{"formula": "a-GaZnO (Ga:Zn = 2:1)", "case": "Ga atom (bonded to 4 O; 3.84 Å from the defect) (the higher in coupling of 2 such) at an O vacancy with one H 2.5 Å away (charge -1; as H on metal; the missing O was bonded to 2 Ga and 2 Zn; the metals nearest to the vacant site are Zn at 1.6 Å, Ga at 2.1 Å, Ga at 2.2 Å, Zn at 2.4 Å and Ga at 3.6 Å)", "xc": "HSE06 on r2SCAN geometries", "remark": "such values missed their lab check; a learned potential made the glass; metals trap two of the electrons; the sign means little, as η is near 1", "⁷¹Ga NMR quadrupolar coupling parameter C_Q [MHz]": -18.5}